r2SCAN molecular dynamics predicts that the recoil ejection of H from the surface of initially adsorbate-free Cu(111) slab with H added at an areal density of 13.7 nm⁻² (outermost surface H, 3-fold coordinated to Cu, one run after a 2.76 eV kick straight out along the normal, lateral cell area 0.66 nm², 0 K) has a perpendicular kinetic energy E_⊥ of H at 2.42 fs of 2.20 eV, a perpendicular kinetic energy E_⊥ of H at 5.38 fs of 1.16 eV, a perpendicular kinetic energy E_⊥ of H at 9.9 fs of 0.43 eV and a perpendicular kinetic energy E_⊥ of H at 15.62 fs of 0.22 eV.
r2SCAN molecular dynamics gives the recoil ejection of H from the surface of Si(110), with one H on each top Si atom, then modified (added H: 3.2 per nm²) (kick along the outward normal to the H atom, which has 1 H-Si bond to the surface and is outermost, 1.25 nm² cell at 0 K, one trajectory after a recoil of 4.327 eV) a perpendicular kinetic energy E_⊥ of H at 1.93 fs of 3.51 eV, a perpendicular kinetic energy E_⊥ of H at 4.21 fs of 2.07 eV, a perpendicular kinetic energy E_⊥ of H at 7.22 fs of 0.97 eV, a perpendicular kinetic energy E_⊥ of H at 11.19 fs of 0.50 eV and a perpendicular kinetic energy E_⊥ of H at 17.86 fs of 0.26 eV.